{"compound": "GaAu", "system": "thin (10-10)-oriented layer, roughly 10 Å in thickness, outermost Ga sites occupied by In", "method": "DFT-PBEsol", "average DOS within approximately ±0.2 eV of the Fermi level [states/eV per atom]": 0.407}
{"compound": "InNi5", "space_group": "Cmmm", "method": "AM05", "average DOS within approximately ±0.2 eV of the Fermi level [states/eV per atom]": 1.523, "spin polarization around the Fermi energy [%]": -36.56, "largest atomic spin magnetic moment [Bohr magnetons]": 0.213}